Simulation summary

Crystal; Symmetry; Theory; Hg quadrupolar coupling constant CQ (absolute value) [MHz]; Position of the highest-frequency peak in the mercury NQR spectrum [MHz]
Zn2HgLiF8; Cmmm; r2SCAN meta-GGA; 147; 84.0